First-principles data

1. Zr2Si3Te (#63): r²SCAN ΔHf -0.78 eV per atom
2. SrCuBeGaSe4 (P31), As on Se's site: r2SCAN, against HSE06's band edges donor transition level below the conduction band minimum 2.45 eV, acceptor ionisation energy (EA − EV) 0.95 eV, depth ΔE of the deepest defect level from the closer of Ec and Ev 0.95 eV, acceptor-related photoluminescence band maximum ħω_max 1.51 eV, classical capture barrier 2.45 eV
3. trisilver arsenate(110) surface (#218): r²SCAN E_vac − E_VBM 5.62 eV
4. YSeS (#14): r²SCAN calculated bandgap 0.00 eV
5. TiFeNi4Al2 (P4/mmm): r²SCAN shear modulus G 71 GPa, tensile modulus 187 GPa
6. GeSb2Br2 (#164): HSE06 calculated smallest valence-to-conduction band separation at the same k-point 0.98 eV
7. tantalum oxide triiodide (#11): r2SCAN+rVV10 compression modulus 24 GPa
8. YCo4Si (#65): r²SCAN volume 13.9 Å³/atom